Calculated properties

Calculations on Ti₃SiC₂ MAX phase with TASK (remark: not checked against measurements) yield a Sharvin conductance per unit area through the (0001) plane of 0.484 ×10¹⁵ S/m², a Sharvin conductance per unit area through the (10-10) plane of 0.472 ×10¹⁵ S/m², a Sharvin conductance per unit area through the (11-20) plane of 0.475 ×10¹⁵ S/m², a Sharvin conductance per unit area through the (10-11) plane of 0.482 ×10¹⁵ S/m² and a direction-averaged specific Sharvin conductance of 0.506 ×10¹⁵ S/m².
Calculations on MoCo₂B₄ in Immm, No. 71 (structure optimized with r2SCAN, axes chosen so that c > b > a) with HSE06 yield a Sharvin conductance per unit area through the (001) plane of 0.378 ×10¹⁵ S/m², a Sharvin conductance per unit area through the (100) plane of 0.510 ×10¹⁵ S/m², a Sharvin conductance per unit area through the (010) plane of 0.613 ×10¹⁵ S/m², a Sharvin conductance per unit area through the (110) plane of 0.586 ×10¹⁵ S/m², a Sharvin conductance per unit area through the (101) plane of 0.505 ×10¹⁵ S/m² and a Sharvin conductance per unit area through the (011) plane of 0.602 ×10¹⁵ S/m².
Calculations on La₃Ni₂B₂N₃ in I4/mmm, No. 139 (DFT-r2SCAN optimised crystal structure) with PBEsol yield a Sharvin conductance per unit area through the (001) plane of 0.312 ×10¹⁵ S/m², a Sharvin conductance per unit area through the (100) plane of 0.611 ×10¹⁵ S/m², a Sharvin conductance per unit area through the (110) plane of 0.596 ×10¹⁵ S/m², a Sharvin conductance per unit area through the (101) plane of 0.602 ×10¹⁵ S/m² and a Sharvin conductance per unit area through the (111) plane of 0.592 ×10¹⁵ S/m².
With r2SCAN+SOC, we obtain for antiperovskite Sc₃TlC (DFT-r2SCAN optimised crystal structure) (remark: its Fermi surface is small, so slight doping could change this greatly) a Sharvin conductance per unit area through the (001) plane of 0.0182 ×10¹⁵ S/m², a Sharvin conductance per unit area through the (110) plane of 0.0167 ×10¹⁵ S/m² and a Sharvin conductance per unit area through the (111) plane of 0.0171 ×10¹⁵ S/m².
Calculations on Lu₃Ni₂Ge₃ in Cmcm, No. 63 (structure optimized with r2SCAN, axes chosen so that c > b > a) with HSE06 yield a Sharvin conductance per unit area through the (001) plane of 0.202 ×10¹⁵ S/m², a Sharvin conductance per unit area through the (100) plane of 0.318 ×10¹⁵ S/m², a Sharvin conductance per unit area through the (010) plane of 0.244 ×10¹⁵ S/m², a Sharvin conductance per unit area through the (110) plane of 0.305 ×10¹⁵ S/m², a Sharvin conductance per unit area through the (101) plane of 0.308 ×10¹⁵ S/m² and a Sharvin conductance per unit area through the (011) plane of 0.228 ×10¹⁵ S/m².
With HSE06, we obtain for B33 TiNi (crystal structure from r2SCAN, cell edges a, c, b in order of increasing length) a Sharvin conductance per unit area through the (001) plane of 0.341 ×10¹⁵ S/m², a Sharvin conductance per unit area through the (100) plane of 0.377 ×10¹⁵ S/m², a Sharvin conductance per unit area through the (010) plane of 0.283 ×10¹⁵ S/m², a Sharvin conductance per unit area through the (110) plane of 0.372 ×10¹⁵ S/m², a Sharvin conductance per unit area through the (101) plane of 0.392 ×10¹⁵ S/m² and a Sharvin conductance per unit area through the (011) plane of 0.334 ×10¹⁵ S/m².
Calculations on Ni₂VGa in Fm-3m, No. 225 (DFT-r2SCAN optimised crystal structure) with PBEsol (remark: the lattice has imaginary phonons at 295 K in one or more functionals) yield a Sharvin conductance per unit area through the (001) plane of 0.664 ×10¹⁵ S/m², a Sharvin conductance per unit area through the (110) plane of 0.680 ×10¹⁵ S/m² and a Sharvin conductance per unit area through the (111) plane of 0.701 ×10¹⁵ S/m².
Calculations on Ta₂Be in I4/mcm, No. 140 with r²SCAN (remark: not checked against measurements) yield a Sharvin conductance per unit area through the (001) plane of 0.720 ×10¹⁵ S/m², a Sharvin conductance per unit area through the (100) plane of 0.547 ×10¹⁵ S/m², a Sharvin conductance per unit area through the (110) plane of 0.569 ×10¹⁵ S/m², a Sharvin conductance per unit area through the (101) plane of 0.685 ×10¹⁵ S/m², a Sharvin conductance per unit area through the (111) plane of 0.664 ×10¹⁵ S/m² and a direction-averaged specific Sharvin conductance of 0.633 ×10¹⁵ S/m².
Calculations on SrZn₂ in Imma, No. 74 (crystal structure from r2SCAN, cell edges a, c, b in order of increasing length) with PBEsol yield a Sharvin conductance per unit area through the (001) plane of 0.401 ×10¹⁵ S/m², a Sharvin conductance per unit area through the (100) plane of 0.394 ×10¹⁵ S/m², a Sharvin conductance per unit area through the (010) plane of 0.388 ×10¹⁵ S/m², a Sharvin conductance per unit area through the (110) plane of 0.392 ×10¹⁵ S/m², a Sharvin conductance per unit area through the (101) plane of 0.392 ×10¹⁵ S/m² and a Sharvin conductance per unit area through the (011) plane of 0.388 ×10¹⁵ S/m².
Calculations on ZrAs₂ in Pnma, No. 62 (DFT-r2SCAN optimised structure, b0 < a0 < c0) with PBEsol yield a Sharvin conductance per unit area through the (111) plane of 0.105 ×10¹⁵ S/m².
With HSE06, we obtain for SrIrIn₄ in Pmma, No. 51 (r2SCAN-relaxed structure, b < c < a) a Sharvin conductance per unit area through the (001) plane of 0.200 ×10¹⁵ S/m², a Sharvin conductance per unit area through the (100) plane of 0.201 ×10¹⁵ S/m², a Sharvin conductance per unit area through the (010) plane of 0.300 ×10¹⁵ S/m², a Sharvin conductance per unit area through the (110) plane of 0.291 ×10¹⁵ S/m², a Sharvin conductance per unit area through the (101) plane of 0.210 ×10¹⁵ S/m² and a Sharvin conductance per unit area through the (011) plane of 0.289 ×10¹⁵ S/m².
With r²SCAN, we obtain for C15 CaPd2 in Fd-3m (r2SCAN structure) a Sharvin conductance per unit area through the (001) plane of 0.469 ×10¹⁵ S/m², a Sharvin conductance per unit area through the (110) plane of 0.471 ×10¹⁵ S/m² and a Sharvin conductance per unit area through the (111) plane of 0.461 ×10¹⁵ S/m².